Simulation summary

A substitutional silicon impurity at the hafnium site complexed with a substitutional tungsten impurity at the hafnium site in m-HfO2 (charge -2, spin 1, about C1 symmetry, nucleus: O with 3 Hf at 2.07 to 2.12 Å, 3.84 Å from the atom with the most spin) was studied in r²SCAN on HSE06 geometries (remark: may be spin-contaminated; in a test radical the isotropic part was over 25% off the all-electron value), where its ¹⁷O hyperfine coupling (Axx + Ayy + Azz)/3 equals 24.5 MHz and its ¹⁷O dipolar hyperfine coupling T (A∥ = a_iso + 2T) equals 2.49 MHz.